DFT results

r2SCAN-L gives Pb3CdSe4 [P4/mmm] (+2% biaxial strain in the (100) plane) a strain energy of 6.293 meV atom⁻¹ and a direction-averaged in-plane stress σ<sub>ip</sub> (positive for tension) of 1.694 GPa.
r2SCAN+D3(BJ) gives AsCsCu [C2/m] ((100) plane strained biaxially by -1%) (remark: doubtful: the k-mesh, or the interpolation on it, may be too coarse) a strain energy of 1.298 meV atom⁻¹ and a direction-averaged in-plane stress σ<sub>ip</sub> (positive for tension) of -0.589 GPa.
r2SCAN+D3(BJ) gives C<sub>18</sub>H<sub>14</sub>O<sub>2</sub>Se<sub>2</sub> [P-1] ((010) plane strained biaxially by -0.75%) a strain energy of 0.055 meV atom⁻¹ and a direction-averaged in-plane stress σ<sub>ip</sub> (positive for tension) of -0.148 GPa.
DFT-r2SCAN predicts that La<sub>2</sub>O<sub>7</sub>Zr<sub>2</sub> pyrochlore (biaxially strained by +2.4% in the (111) plane, cell otherwise fixed) has a strain energy of 19.43 meV atom⁻¹ and a direction-averaged in-plane stress σ<sub>ip</sub> (positive for tension) of 8.511 GPa.
DFT-r2SCAN predicts that rock salt PbTe [Fm-3m] (+2.4% shear deformation between [110] and [001]) has a strain energy of 0.966 meV atom⁻¹ and a τ of 0.370 GPa.
MACE-MPA-0 (machine-learned potential) gives ZrAu4 [I4/m] (+2% biaxial strain in the (001) plane) a strain energy of 4.180 meV atom⁻¹ and a direction-averaged in-plane stress σ<sub>ip</sub> (positive for tension) of 1.735 GPa.
SevenNet-l3i5 (machine-learned potential) predicts that BC<sub>2</sub>Sc<sub>2</sub>W<sub>2</sub> [P1] ((001) plane strained biaxially by +0.8%) has a strain energy of 1.710 meV atom⁻¹ and a direction-averaged in-plane stress σ<sub>ip</sub> (positive for tension) of 2.508 GPa.
rigid-ion Morse (force field) predicts that GeO<sub>8</sub>Zr<sub>3</sub> [I-42m] (-1.6% axial strain in the [001] direction) has a strain energy of 3.824 meV atom⁻¹ and a uniaxial stress (tension positive) of -7.044 GPa.
DFT-PBEsol gives ordered In<sub>0.5</sub>Ga<sub>0.25</sub>Al<sub>0.25</sub>N [Imm2] (biaxially strained by +2% in the (001) plane, cell otherwise fixed) a strain energy of 9.487 meV atom⁻¹ and a direction-averaged in-plane stress σ<sub>ip</sub> (positive for tension) of 5.705 GPa.
PET-MAD-S 1.6 (machine-learned potential) predicts that NaAg2AlCl6 [R3] (+2.4% biaxial strain in the (10-10) plane) has a strain energy of 3.253 meV atom⁻¹ and a direction-averaged in-plane stress σ<sub>ip</sub> (positive for tension) of 0.952 GPa.
r2SCAN+D3(BJ) predicts that In<sub>2</sub>MgS<sub>4</sub> [P6<sub>3</sub>mc] (+0.5% axial strain in the [1-100] direction) has a strain energy of 0.104 meV atom⁻¹ and a uniaxial stress (tension positive) of 0.292 GPa.
PET-OMat-S (machine-learned potential) gives LaCoO3 [R-3c] (+1% biaxial strain in the (0001) plane, other dimensions held) a strain energy of 1.395 meV atom⁻¹ and a direction-averaged in-plane stress σ<sub>ip</sub> (positive for tension) of 1.935 GPa.
rev-vdW-DF2 gives S [P3221] (+1.5% uniaxial strain along [0001], other dimensions held) (remark: doubtful: it relaxed to a cell whose proportions differ from the given one's by over 8%) a strain energy of 2.046 meV atom⁻¹ and a uniaxial stress (tension positive) of 1.835 GPa.
DFT-PBEsol gives ordered In<sub>0.4</sub>Ga<sub>0.4</sub>Al<sub>0.2</sub>Sb [C222<sub>1</sub>] (biaxially strained by +1% in the (001) plane, cell otherwise fixed) a strain energy of 1.822 meV atom⁻¹ and a direction-averaged in-plane stress σ<sub>ip</sub> (positive for tension) of 0.979 GPa.
DFT-PBEsol gives Ag<sub>2</sub>AuBa<sub>3</sub>Mg<sub>6</sub>Pt<sub>3</sub> [Fmm2] (biaxially strained by +3% in the (010) plane, cell otherwise fixed) a strain energy of 15.64 meV atom⁻¹ and a direction-averaged in-plane stress σ<sub>ip</sub> (positive for tension) of 3.270 GPa.
CHGNet 0.3.0 (machine-learned potential) predicts that D019 Fe<sub>3</sub>Ga (-2% axial strain in the [0001] direction) has a strain energy of 1.856 meV atom⁻¹ and a uniaxial stress (tension positive) of -2.444 GPa.
PET-MAD-S 1.6+D3(BJ) (machine-learned potential) predicts that Ag<sub>2</sub>LaO<sub>4</sub> [I4<sub>1</sub>/a] ((001) plane strained biaxially by -0.75%) has a strain energy of 0.800 meV atom⁻¹ and a direction-averaged in-plane stress σ<sub>ip</sub> (positive for tension) of -1.267 GPa.
MACE-MPA-0 (machine-learned potential) predicts that BaO<sub>6</sub>SnTiZr [P4mm] ((001) plane strained biaxially by -1.5%) has a strain energy of 3.047 meV atom⁻¹ and a direction-averaged in-plane stress σ<sub>ip</sub> (positive for tension) of -2.189 GPa.
SevenNet-0 (machine-learned potential) predicts that ordered Si<sub>2.5</sub>Sn<sub>1.5</sub>C [Cm] (+1% axial strain in the [010] direction) has a strain energy of 0.529 meV atom⁻¹ and a uniaxial stress (tension positive) of 0.835 GPa.
PET-OMat-S (machine-learned potential) gives Pb<sub>4</sub>SrTe<sub>5</sub> [R-3m] ((0001) plane strained biaxially by -1.6%) a strain energy of 2.752 meV atom⁻¹ and a direction-averaged in-plane stress σ<sub>ip</sub> (positive for tension) of -0.771 GPa.
DFT-PBEsol predicts that ordered Hg<sub>0.4</sub>Zn<sub>0.6</sub>S<sub>0.4</sub>Te<sub>0.6</sub> [R3m] (-3% axial strain in the [1-100] direction) has a strain energy of 3.692 meV atom⁻¹ and a uniaxial stress (tension positive) of -1.491 GPa.
rev-vdW-DF2 predicts that As<sub>2</sub>BiInSe<sub>2</sub>Te<sub>4</sub> [Pm] ((001) plane strained biaxially by +3%) has a strain energy of 9.716 meV atom⁻¹ and a direction-averaged in-plane stress σ<sub>ip</sub> (positive for tension) of 1.714 GPa.
MACE-MPA-0 (machine-learned potential) predicts that PdNi7Si8 [Cm] (-1% biaxial strain in the (010) plane) has a strain energy of 0.948 meV atom⁻¹ and a direction-averaged in-plane stress σ<sub>ip</sub> (positive for tension) of -1.194 GPa.
DFT-PBEsol gives Hf<sub>2</sub>NbO<sub>8</sub>Ti [Cm] (-1.2% axial strain in the [001] direction) a strain energy of 1.440 meV atom⁻¹ and a uniaxial stress (tension positive) of -2.652 GPa.
SevenNet-0 (machine-learned potential) gives Ga<sub>7</sub>Pt<sub>2</sub>Sc [I4/mmm] ((110) plane strained biaxially by +1.2%) a strain energy of 0.692 meV atom⁻¹ and a direction-averaged in-plane stress σ<sub>ip</sub> (positive for tension) of 0.463 GPa.
MACE-MPA-0 (machine-learned potential) predicts that BCo<sub>6</sub>Hf<sub>2</sub> [Fm-3m] ((001) plane strained biaxially by -0.75%) has a strain energy of 1.163 meV atom⁻¹ and a direction-averaged in-plane stress σ<sub>ip</sub> (positive for tension) of -2.090 GPa.
DFT-r2SCAN predicts that AgCo<sub>2</sub>In<sub>4</sub>Ti<sub>4</sub> [P2/m] ((001) plane strained biaxially by +2.4%) has a strain energy of 10.20 meV atom⁻¹ and a direction-averaged in-plane stress σ<sub>ip</sub> (positive for tension) of 3.795 GPa.
DFT-PBEsol gives NaO<sub>12</sub>SbV<sub>4</sub> [P-1] ((001) plane strained biaxially by +2%) a strain energy of 1.633 meV atom⁻¹ and a direction-averaged in-plane stress σ<sub>ip</sub> (positive for tension) of 1.067 GPa.
MEAM (force field) gives PdCu8 [I4/mmm] (-1.2% uniaxial strain along [001]) a strain energy of 0.395 meV atom⁻¹ and a uniaxial stress (tension positive) of -0.876 GPa.
MACE-MPA-0 (machine-learned potential) gives Cu3TaS3Te [R3m] (-1% uniaxial strain along [1-100]) a strain energy of 0.368 meV atom⁻¹ and a uniaxial stress (tension positive) of -0.514 GPa.
MACE-MPA-0 (machine-learned potential) predicts that MgO<sub>3</sub>V [Cmcm] ((010) plane strained biaxially by -1%) has a strain energy of 1.586 meV atom⁻¹ and a direction-averaged in-plane stress σ<sub>ip</sub> (positive for tension) of -1.746 GPa.
AM05 gives chalcopyrite AgAlSe<sub>2</sub> [I-42d] ((001) plane strained biaxially by +1%) a strain energy of 0.826 meV atom⁻¹ and a direction-averaged in-plane stress σ<sub>ip</sub> (positive for tension) of 0.548 GPa.